Simulation summary

PBEsol+DMFT gives nickel thiogallate (space group C2/m) a maximum PM-phase persistent d-shell moment of 1.772 Bohr magnetons and a largest unscreened (instantaneous) d-shell local moment of 1.848 Bohr magnetons.